Simulation summary

CdCl4Li2 [Imma] by r²SCAN+rVV10 → net magnetic moment 0.00 μB/atom
BaGa2GeS6 [P3] by r²SCAN → density 3.79 g/cm³, energy above competing phases 18 meV/atom, cohesive energy 4.01 eV/atom; vs experimental value: BaGa2GeS6 (trigonal, R3): density 3.89 g/cm³ (calculated from lattice parameters, X-ray)
V2B3 [Cmcm], dilute Pd solute by r²SCAN → heat of solution of Pd on V's site 1.47 eV, heat of solution of Pd on V's site at saturation 1.69 eV, change of volume by one atom of Pd on V's site 3.3 Å³
CeInSb2 [C2221] by r²SCAN+rVV10 → formation energy -0.75 eV/atom